Computed values

a search for surface states (r2SCAN+rVV10) predicts that Zn₃TeS₂ (Cc, monoclinic) (remark: may differ on a face or cut of like energy) has a calculated reach of empty surface states into the gap of 0.00 eV, a calculated reach of filled surface states into the gap of 0.00 eV and a calculated part of the gap that surface states fill of 0.00 eV.
the study of doping limits (r2SCAN, against HSE06's band edges) predicts that thortveitite-type Sc₂Ge₂O₇ (C2/m, monoclinic) has a n-type doping limit below the conduction-band bottom of 2.12 eV.